Calculated properties

DFT-r2SCAN predicts that ordered BaZr₀.₅Ti₀.₅O₃ (Fm3̄m) has a volume per atom of 13.8 Å3/atom.

DFT-r2SCAN predicts that TlGeI₃ (R3m) has a volume per atom of 43.6 Å3/atom.

DFT-PBEsol predicts that ZrTa₅C₆ (P3̄m1) (uniaxial strain ∥ [112̄0]: +1%) has a volume per atom of 11.3 Å3/atom.

PBE+U predicts that SrTa₄V₂O₁₆ (Amm2) has a volume per atom of 12.6 Å3/atom.

DFT-PBE gives BaSc₂TiO₆ (R32) a volume per atom of 13.5 Å3/atom.

DFT-PBEsol gives ordered Si₁.₅Ge₀.₅C (P3m1) (at p = 5 GPa) a volume per atom of 12.5 Å3/atom.

DFT-PBEsol gives YIn₂Cu₃O₆ (C2/m) (uniaxial strain ∥ [001]: +1.2%) a volume per atom of 14.2 Å3/atom.

DFT-PBE gives Mg6S3Te2Se (P31m) (-0.5% biaxial strain in the (0001) plane) a volume per atom of 27.0 Å3/atom.